Simulation summary

| crystal | space group | system | method | remark | result |
|---|---|---|---|---|---|
| cubic barium fluoride | Fm-3m | mode I cleavage on (211), fluorite-type structure, cut between atomic planes 1.26 Å apart, with Ba and F outermost on both sides | DFT (r2SCAN) | - | rigid decohesion energy at an opening of 1.05 Å 0.787 J m⁻²; rigid decohesion energy at an opening of 1.4 Å 1.053 J m⁻²; rigid decohesion energy at an opening of 1.9 Å 1.339 J m⁻²; rigid decohesion energy at an opening of 2.6 Å 1.590 J m⁻²; rigid decohesion energy at an opening of 3.6 Å 1.769 J m⁻²; ideal work of separation (rigid, fully separated) 1.935 J m⁻² |
| cubic copper | Fm-3m | (111) cleavage with B occupying interstitial sites on the fracture plane, 4.52 B per nm² or 1 per 4 primitive cells of the plane, neutral cell, cut between atomic planes 2.06 Å apart | DFT (r2SCAN) | - | rigid decohesion energy at an opening of 2.2 Å 3.276 J m⁻²; ideal work of separation (rigid, fully separated) 3.584 J m⁻² |
| cubic titanium carbide | Fm-3m | mode I cleavage on (311), cut between atomic planes 0.65 Å apart, with C outermost on one side and Ti on the other | DFT (r2SCAN) | r2SCAN probably overstates the clean faces' magnetism | rigid decohesion energy at an opening of 0.15 Å 0.223 J m⁻²; rigid decohesion energy at an opening of 0.3 Å 0.757 J m⁻²; rigid decohesion energy at an opening of 0.45 Å 1.455 J m⁻²; rigid decohesion energy at an opening of 0.6 Å 2.220 J m⁻²; rigid decohesion energy at an opening of 0.8 Å 3.249 J m⁻²; rigid decohesion energy at an opening of 1.05 Å 4.446 J m⁻² |
| cubic rhodium | Fm-3m | (111) cleavage through a layer of substitutional Li on Rh sites, 4.0 Li per nm² or 1 per 4 primitive cells of the plane, neutral cell, cut between atomic planes 2.19 Å apart | DFT (r2SCAN) | - | rigid decohesion energy at an opening of 2.2 Å 4.065 J m⁻²; ideal work of separation (rigid, fully separated) 4.410 J m⁻² |
| Al | Fm-3m | cleavage through a sheet of interstitial H in the (111) plane, 4.84 H per nm² or 1 per 3 primitive cells of the plane, neutral cell, cut between atomic planes 2.30 Å apart | DFT (r2SCAN) | - | ideal work of separation (rigid, fully separated) 1.497 J m⁻² |
| cubic indium phosphide | F-43m | (110) cleavage with H occupying interstitial sites on the fracture plane, 8.11 H per nm² or 2 per primitive cell of the plane, neutral cell, cut between atomic planes 2.09 Å apart, with In and P outermost on both sides | DFT (r2SCAN) | the guests' form in the crystal is probably only metastable | rigid decohesion energy at an opening of 0.25 Å 0.143 J m⁻²; rigid decohesion energy at an opening of 0.45 Å 0.380 J m⁻²; rigid decohesion energy at an opening of 0.65 Å 0.655 J m⁻²; rigid decohesion energy at an opening of 0.9 Å 0.993 J m⁻²; rigid decohesion energy at an opening of 1.4 Å 1.527 J m⁻²; rigid decohesion energy at an opening of 2.2 Å 1.956 J m⁻² |
| cubic calcium fluoride | Fm-3m | mode I cleavage on (211), fluorite-type structure, cut between atomic planes 1.11 Å apart, with Ca and F outermost on both sides | DFT (r2SCAN) | - | rigid decohesion energy at an opening of 0.15 Å 0.064 J m⁻²; rigid decohesion energy at an opening of 0.3 Å 0.217 J m⁻²; rigid decohesion energy at an opening of 0.45 Å 0.413 J m⁻²; rigid decohesion energy at an opening of 0.6 Å 0.629 J m⁻²; rigid decohesion energy at an opening of 0.8 Å 0.917 J m⁻²; rigid decohesion energy at an opening of 1.05 Å 1.254 J m⁻² |
| rhombohedral bismuth | R-3m | mode I cleavage on (0001), A7 structure, cut between atomic planes 2.53 Å apart | DFT (r2SCAN) | - | rigid decohesion energy at an opening of 0.15 Å 0.007 J m⁻²; rigid decohesion energy at an opening of 0.3 Å 0.024 J m⁻²; rigid decohesion energy at an opening of 0.45 Å 0.047 J m⁻²; rigid decohesion energy at an opening of 0.6 Å 0.072 J m⁻²; rigid decohesion energy at an opening of 0.69 Å 0.088 J m⁻²; rigid decohesion energy at an opening of 0.8 Å 0.108 J m⁻² |
| hexagonal aluminum nitride | P6<sub>3</sub>mc | (10-10) cleavage through a layer of substitutional Y on Al sites, wurtzite structure, 1.62 Y per nm² or 1 per 4 primitive cells of the plane, neutral cell, cut between atomic planes 1.79 Å apart, with Al and N outermost on both sides | DFT (r2SCAN) | - | ideal work of separation (rigid, fully separated) 5.646 J m⁻² |
| cubic zirconium carbide | Fm-3m | mode I cleavage on (100), cut between atomic planes 2.36 Å apart, with Zr and C outermost on both sides | DFT (r2SCAN) | - | rigid decohesion energy at an opening of 1.05 Å 2.238 J m⁻²; rigid decohesion energy at an opening of 1.4 Å 2.758 J m⁻²; rigid decohesion energy at an opening of 1.9 Å 3.183 J m⁻²; rigid decohesion energy at an opening of 2.6 Å 3.437 J m⁻²; rigid decohesion energy at an opening of 3.6 Å 3.546 J m⁻²; ideal work of separation (rigid, fully separated) 3.580 J m⁻² |
| Co | P63/mmc | cleavage through a sheet of interstitial C in the (0001) plane, 4.78 C per nm² or 1 per 4 primitive cells of the plane, neutral cell, cut between atomic planes 1.98 Å apart | DFT (PBEsol) | - | rigid decohesion energy at an opening of 2.2 Å 5.268 J m⁻²; ideal work of separation (rigid, fully separated) 5.532 J m⁻² |
| C | P63/mmc | cleavage on the (0001) plane, graphitic structure, cut between atomic planes 3.33 Å apart | r2SCAN+rVV10 | - | rigid decohesion energy at an opening of 1.05 Å 0.206 J m⁻²; rigid decohesion energy at an opening of 1.4 Å 0.260 J m⁻²; rigid decohesion energy at an opening of 1.9 Å 0.312 J m⁻²; rigid decohesion energy at an opening of 2.6 Å 0.354 J m⁻²; rigid decohesion energy at an opening of 3.6 Å 0.385 J m⁻²; ideal work of separation (rigid, fully separated) 0.425 J m⁻² |
| NiSi | Pnma | cleavage on the (101) plane, MnP-type structure, axes b < a < c, cut between atomic planes 0.71 Å apart, with Si outermost on both sides | DFT (r2SCAN) | - | rigid decohesion energy at an opening of 0.15 Å 0.137 J m⁻²; rigid decohesion energy at an opening of 0.3 Å 0.469 J m⁻²; rigid decohesion energy at an opening of 0.45 Å 0.902 J m⁻²; rigid decohesion energy at an opening of 0.6 Å 1.378 J m⁻²; rigid decohesion energy at an opening of 0.8 Å 2.004 J m⁻²; rigid decohesion energy at an opening of 1.05 Å 2.690 J m⁻² |
| cubic molybdenum | Im-3m | (100) cleavage with H occupying interstitial sites on the fracture plane, 20.14 H per nm² or 2 per primitive cell of the plane, neutral cell, cut between atomic planes 1.58 Å apart | DFT (r2SCAN) | r2SCAN probably overstates the clean faces' magnetism | rigid decohesion energy at an opening of 0.25 Å 0.240 J m⁻²; rigid decohesion energy at an opening of 0.45 Å 0.716 J m⁻²; rigid decohesion energy at an opening of 0.65 Å 1.297 J m⁻²; rigid decohesion energy at an opening of 0.9 Å 2.014 J m⁻²; rigid decohesion energy at an opening of 1.4 Å 3.106 J m⁻²; rigid decohesion energy at an opening of 2.2 Å 3.789 J m⁻² |
| hexagonal silicon carbide | P6<sub>3</sub>mc | mode I cleavage on (10-11), 4H polytype, cut between atomic planes 0.48 Å apart, with Si outermost on one side and C on the other | DFT (r2SCAN) | may depend on the slab's thickness | ideal work of separation (rigid, fully separated) 8.263 J m⁻² |
| hexagonal ruthenium | P6<sub>3</sub>/mmc | (0001) cleavage through a layer of substitutional Sc on Ru sites, 3.95 Sc per nm² or 1 per 4 primitive cells of the plane, neutral cell, cut between atomic planes 2.13 Å apart | DFT (r2SCAN) | - | rigid decohesion energy at an opening of 2.2 Å 4.890 J m⁻²; ideal work of separation (rigid, fully separated) 5.402 J m⁻² |
| tetragonal niobium trialuminide | I4/mmm | mode I cleavage on (100), D022 structure, cut between atomic planes 1.92 Å apart, with Nb and Al outermost on both sides | DFT (r2SCAN) | - | rigid decohesion energy at an opening of 1.05 Å 2.609 J m⁻²; rigid decohesion energy at an opening of 1.4 Å 3.373 J m⁻²; rigid decohesion energy at an opening of 1.9 Å 3.959 J m⁻²; rigid decohesion energy at an opening of 2.6 Å 4.234 J m⁻²; rigid decohesion energy at an opening of 3.6 Å 4.380 J m⁻²; ideal work of separation (rigid, fully separated) 4.440 J m⁻² |
| tetragonal diplatinum silicide | I4/mmm | mode I cleavage on (100), cut between atomic planes 1.97 Å apart, with Pt and Si outermost on both sides | DFT (r2SCAN) | - | rigid decohesion energy at an opening of 0.15 Å 0.144 J m⁻²; rigid decohesion energy at an opening of 0.3 Å 0.483 J m⁻²; rigid decohesion energy at an opening of 0.45 Å 0.911 J m⁻²; rigid decohesion energy at an opening of 0.6 Å 1.348 J m⁻²; rigid decohesion energy at an opening of 0.8 Å 1.864 J m⁻²; rigid decohesion energy at an opening of 1.05 Å 2.371 J m⁻² |
| Si | Fd-3m | cleavage through a sheet of interstitial He in the (111) plane, 1.95 He per nm² or 1 per 4 primitive cells of the plane, neutral cell, cut between atomic planes 2.36 Å apart | DFT (r2SCAN) | - | rigid decohesion energy at an opening of 2.2 Å 2.877 J m⁻²; ideal work of separation (rigid, fully separated) 3.006 J m⁻² |
| cubic iron | Im-3m | (110) cleavage through a layer of substitutional Sb on Fe sites, 4.55 Sb per nm² or 1 per 4 primitive cells of the plane, neutral cell, cut between atomic planes 1.97 Å apart | DFT (PBEsol) | - | rigid decohesion energy at an opening of 0.25 Å 0.387 J m⁻²; rigid decohesion energy at an opening of 0.45 Å 0.984 J m⁻²; rigid decohesion energy at an opening of 0.51 Å 1.178 J m⁻²; rigid decohesion energy at an opening of 0.65 Å 1.629 J m⁻²; rigid decohesion energy at an opening of 0.9 Å 2.361 J m⁻²; rigid decohesion energy at an opening of 1.4 Å 3.409 J m⁻² |
| trigonal silica | P3<sub>1</sub>21 | mode I cleavage on (0001), α-quartz structure, cut between atomic planes 0.54 Å apart, with O outermost on both sides | DFT (r2SCAN) | - | rigid decohesion energy at an opening of 0.15 Å 0.272 J m⁻²; rigid decohesion energy at an opening of 0.3 Å 0.915 J m⁻²; rigid decohesion energy at an opening of 0.45 Å 1.728 J m⁻²; rigid decohesion energy at an opening of 0.5 Å 2.012 J m⁻²; rigid decohesion energy at an opening of 0.6 Å 2.577 J m⁻²; rigid decohesion energy at an opening of 0.8 Å 3.637 J m⁻² |